At the PBE0-D3(BJ) level, the gas-phase reaction Zr(NEt2)4 + H2S → Zr(NEt2)3(SH) + HNEt2 (remark: not checked against measurements; the barrier from the reactants' complex may be much higher) shows an enthalpy of activation, ΔH‡, at T = 298 K for a single step, with separated reactants as the zero of enthalpy of -9.2 kJ mol⁻¹ and an entropy change from separated reactants to the transition state of one step (298 K, 1 bar) of -170 J/(mol K).
At the PBE0-D3(BJ) level, the gas-phase reaction V(NHMe)4 → VH(NHMe)3 + HN=CH2 (remark: not checked against measurements; the saddle lies below the separated products) shows a ΔH‡_298K for a single step of 199.5 kJ mol⁻¹ and an activation entropy ΔS‡ at T = 298 K and p = 1 bar for a single step of 3 J/(mol K).
According to ωB97M-V//ωB97X-D3(BJ), the gas-phase reaction Si(CH3)3(NHSi(CH3)3) + Si(O)(OSiH3)3 → Si(CH2)(CH3)2(NHSi(CH3)3) + Si(OH)(OSiH3)3 (second reactant: a molecular model of a non-bridging oxygen, which is an Si-O radical; surface modeled: silica) (remark: not checked against measurements) has a doublet TS enthalpy relative to isolated reactants (T = 298 K) of -26.3 kJ mol⁻¹.
According to ωB97M-V//ωB97X-D3(BJ), the gas-phase ligand exchange MoOCl4 + SiH2I2 → MoOCl3I + SiH2ClI (remark: not checked against measurements) has an enthalpy of activation at 298 K (singlet pathway, from separated reactants) of 69.5 kJ mol⁻¹.
At the ωB97M-V//PBE0-D3(BJ) level, the gas-phase reaction InH3 + HF → InH2F + H2 (remark: not checked against measurements; the barrier from the reactants' complex may be much higher) shows an enthalpy of activation, ΔH‡, at T = 298 K for a single step, with separated reactants as the zero of enthalpy of 11.9 kJ mol⁻¹, a Δ‡G (one step, 298 K, 1 bar, from separated reactants) of 48 kJ mol⁻¹, a Δ‡G (one step, 500 K, 1 bar, from separated reactants) of 73 kJ mol⁻¹ and a Δ‡G (one step, 700 K, 1 bar, from separated reactants) of 98 kJ mol⁻¹.
According to PW6B95-D3(BJ)//ωB97X-D3(BJ), the gas-phase protolysis TiCpCl3 + HCOOH → Ti(HCOO)CpCl2 + HCl (remark: the same calculation in ωB97M-V missed its lab check on activation energies) has an enthalpy of activation at 298 K (singlet pathway, from separated reactants) of 23.1 kJ mol⁻¹.
According to r2SCAN-D4//ωB97M-V, the gas-phase reaction BH2(OMe) → BH3 + HCHO (remark: not checked against measurements; the saddle lies below the separated products) has a ΔH‡_298K for a single step of 229.7 kJ mol⁻¹.
According to PW6B95-D3(BJ)//ωB97X-D3(BJ), the gas-phase oxidative addition Mo(CH2CHCH2)Cp(CO) + SiH2Cl2 → Mo(CH2CHCH2)(SiH2Cl)CpCl(CO) (remark: the same calculation in ωB97M-V missed its lab check on activation energies; part of the path wasn't followed, so the barrier may be higher) has an enthalpy of activation at 298 K (singlet pathway, from separated reactants) of -36.7 kJ mol⁻¹.
According to PBE0-D3(BJ)//ωB97X-D3(BJ), the gas-phase reaction Mo(CO)5 + cyclo[NHSiH2NHSiH2] → MoH(cyclo[NSiH2NHSiH2])(CO)5 (second reactant: a molecular model of a silazane ring of two Si; surface modeled: silicon nitride) (remark: not checked against measurements; a structure keeps a stray imaginary mode) has an enthalpy of activation at 298 K (singlet pathway, from separated reactants) of 84.5 kJ mol⁻¹.
According to PBE0-D3(BJ), the gas-phase reaction GaH2(NEt2) → GaH + HNEt2 (remark: not checked against measurements) has a ΔH‡_298K for a single step of 232.2 kJ mol⁻¹ and an activation entropy ΔS‡ at T = 298 K and p = 1 bar for a single step of 4 J/(mol K).
According to CCSD(T)//PBE0-D3(BJ), the gas-phase reaction Be(OMe)2 → BeH(OMe) + HCHO (remark: not checked against measurements) has a ΔH‡_298K for a single step of 223.5 kJ mol⁻¹.
At the r2SCAN-D4//ωB97M-V level, the gas-phase reaction V(OtBu)4 → V(OH)(OtBu)3 + Me2C=CH2 (remark: not checked against measurements) shows a ΔH‡_298K for a single step of 188.9 kJ mol⁻¹.
According to PBE0-D3(BJ), the gas-phase reaction GeH3(NiPr2) → GeH2 + HNiPr2 (remark: not checked against measurements) has a ΔH‡_298K for a single step of 200.7 kJ mol⁻¹ and an activation entropy ΔS‡ at T = 298 K and p = 1 bar for a single step of -4 J/(mol K).
According to r2SCAN-D4//PBE0-D3(BJ), the gas-phase reaction InMe2(OiPr) + NH3 → InMe(NH2)(OiPr) + CH4 (remark: not checked against measurements; the barrier from the reactants' complex may be much higher) has an enthalpy of activation, ΔH‡, at T = 298 K for a single step, with separated reactants as the zero of enthalpy of 67.6 kJ mol⁻¹.
At the PBE0-D3(BJ)//ωB97X-D3(BJ) level, the silylation channel of the gas-phase SiH₂I₂ + Si₂H₆ reaction leading to SiH₃SiHI₂ + SiH₄ (remark: not checked against measurements) shows an enthalpy of activation at 298 K (singlet pathway, from separated reactants) of 213.3 kJ mol⁻¹.
At the ωB97M-V//ωB97X-D3(BJ) level, the gas-phase reaction WCl5 + Si(OH)(OSiH3)3 → W(OSi(OSiH3)3)Cl4 + HCl (second reactant: a molecular model of a lone silanol; surface modeled: silica) (remark: not checked against measurements; strong spin-orbit coupling is left out) shows a doublet TS enthalpy relative to isolated reactants (T = 298 K) of -20.1 kJ mol⁻¹.
At the r2SCAN-D4//PBE0-D3(BJ) level, the gas-phase reaction CH3N(CH3)CHO → HN(CH3)2 + CO (remark: the same calculation in ωB97M-V missed its lab check on main-group barriers) shows an activation enthalpy ΔH‡ at 298 K, one step of 324.0 kJ mol⁻¹.
At the PBE0-D3(BJ) level, the gas-phase reaction Si(nPr)(OMe)3 → SiH(OMe)3 + propene (remark: not checked against measurements) shows a ΔH‡_298K for a single step of 312.8 kJ mol⁻¹ and an activation entropy ΔS‡ at T = 298 K and p = 1 bar for a single step of -27 J/(mol K).
According to ωB97M-V//PBE0-D3(BJ), the gas-phase reaction GeCl3(NHiPr) → GeHCl3 + HN=CMe2 (remark: not checked against measurements) has a ΔH‡_298K for a single step of 262.9 kJ mol⁻¹, a Gibbs free energy of activation at 298 K and 1 bar (one step) of 265 kJ mol⁻¹, a Gibbs free energy of activation at 500 K and 1 bar (one step) of 267 kJ mol⁻¹ and a Gibbs free energy of activation at 700 K and 1 bar (one step) of 268 kJ mol⁻¹.
According to r2SCAN-D4//ωB97X-D3(BJ), the gas-phase protolysis Rh(C2H4)2(acac) + HCl → Rh(C2H4)2Cl + Hacac (Hacac: acetylacetone (enol), acac: acetylacetonate) (remark: the same calculation in ωB97M-V missed its lab check on activation energies; the saddle lies below the separated products) has an enthalpy of activation at 298 K (singlet pathway, from separated reactants) of 12.6 kJ mol⁻¹.
According to PW6B95-D3(BJ)//ωB97X-D3(BJ), the gas-phase abstraction reaction of H atoms with SnCl₂ to give SnCl and HCl (remark: the same calculation in ωB97M-V missed its lab check on activation energies) has a doublet TS enthalpy relative to isolated reactants (T = 298 K) of -16.5 kJ mol⁻¹.
According to RPBE//PBE0-D3(BJ), the gas-phase reaction Hf(N(CH3)2)4 → HfH(N(CH3)2)3 + CH3NCH2 (remark: the same calculation in ωB97M-V missed its lab check on main-group barriers) has an activation enthalpy ΔH‡ at 298 K, one step of 180.7 kJ mol⁻¹.
At the r2SCAN-D4//PBE0-D3(BJ) level, the gas-phase reaction InMe2(dmp) + H2O → InMe2(OH) + NMe2Pr (dmp: 3-dimethylaminopropyl) (remark: not checked against measurements; the barrier from the reactants' complex may be much higher) shows an enthalpy of activation, ΔH‡, at T = 298 K for a single step, with separated reactants as the zero of enthalpy of 52.8 kJ mol⁻¹.
At the ωB97M-V//ωB97X-D3(BJ) (ωB97X-V for some structures) level, the gas-phase oxidative addition Ru(PhEt) + NH3 → RuH(PhEt)(NH2) (PhEt: ethylbenzene) (remark: this method missed its lab check on activation energies) shows a H(TS) − H(separated reactants) at 298 K on the triplet (S = 1) surface of 17.1 kJ mol⁻¹.
At the PW6B95-D3(BJ)//ωB97X-D3(BJ) level, the gas-phase ligand exchange IrCl3 + Si2H6 → IrHCl2 + SiH3SiH2Cl (remark: not checked against measurements; strong spin-orbit coupling is left out) shows a H(TS) − H(separated reactants) at 298 K on the triplet (S = 1) surface of -96.3 kJ mol⁻¹.
According to CCSD(T)//ωB97X-D3(BJ), the ligand redistribution WOCl₄(g) + SiH₂I₂(g) → WOCl₃I(g) + SiH₂ClI(g) (remark: not checked against measurements; its basis overbinds saddles with such heavy atoms, so the barrier is probably too low) has an enthalpy of activation at 298 K (singlet pathway, from separated reactants) of 69.0 kJ mol⁻¹.
According to ωB97M-V//ωB97X-D3(BJ), the gas-phase reaction Si(CH3)3(NHSi(CH3)3) + cyclo[NHSiH2NHSiH2] → Si(CH3)3(NHSiH2NHSiH2NHSi(CH3)3) (second reactant: a molecular model of a silazane ring of two Si; surface modeled: silicon nitride) (remark: not checked against measurements; a structure keeps a stray imaginary mode) has an enthalpy of activation at 298 K (singlet pathway, from separated reactants) of 72.3 kJ mol⁻¹.
According to ωB97M(2)//PBE0-D3(BJ), the gas-phase reaction Bi(OiPr)3 → BiH(OiPr)2 + Me2CO (remark: not checked against measurements) has a ΔH‡_298K for a single step of 153.6 kJ mol⁻¹.
According to r2SCAN-D4//PBE0-D3(BJ), the gas-phase reaction SiH2I2 + NH3 → SiHI2(NH2) + H2 (remark: not checked against measurements; the barrier from the reactants' complex may be much higher) has an enthalpy of activation, ΔH‡, at T = 298 K for a single step, with separated reactants as the zero of enthalpy of 127.0 kJ mol⁻¹.
At the r2SCAN-D4//PBE0-D3(BJ) level, the gas-phase reaction Si(CH3)3(N(C(CH3)(NCH(CH3)2))(CH(CH3)2)) → Si(CH3)3(N(C(CH3)(NH))(CH(CH3)2)) + CH3CHCH2 (remark: the same calculation in ωB97M-V missed its lab check on main-group barriers) shows an activation enthalpy ΔH‡ at 298 K, one step of 250.1 kJ mol⁻¹.
At the PBE0-D3(BJ)//ωB97X-D3(BJ) level, the gas-phase reaction WF6 + Si(NH2)(OSiH3)3 → W(NHSi(OSiH3)3)F5 + HF (second reactant: a molecular model of an amino group on oxide; surface modeled: silicon oxynitride) (remark: not checked against measurements) shows an enthalpy of activation at 298 K (singlet pathway, from separated reactants) of 85.7 kJ mol⁻¹.
At the ωB97M(2)//PBE0-D3(BJ) level, the gas-phase reaction Ti(NMe2)4 + NH3 → Ti(NH2)(NMe2)3 + HNMe2 (remark: not checked against measurements; the barrier from the reactants' complex may be much higher) shows an enthalpy of activation, ΔH‡, at T = 298 K for a single step, with separated reactants as the zero of enthalpy of 50.8 kJ mol⁻¹.